{"formula": "C10H8Cl2AgI2N2", "sg": "P-1", "case": "-3.6% biaxial strain in the (001) plane", "xc": "HSE06+D3(BJ)", "theoretical band gap [eV]": 0.00}
{"formula": "CdBi2S4", "sg": "R-3m, rhombohedral", "case": "uniaxially strained by +0.75% along [1-100]", "xc": "TASK", "theoretical band gap [eV]": 2.00}
{"formula": "Ba2OHI", "sg": "C2/m, monoclinic", "xc": "hybrid DFT (HSE06)", "theoretical band gap [eV]": 4.19}
{"formula": "BaYb2NiO5", "sg": "Immm, orthorhombic", "xc": "hybrid DFT (HSE06)", "remark": "4f levels left out", "theoretical band gap [eV]": 3.34}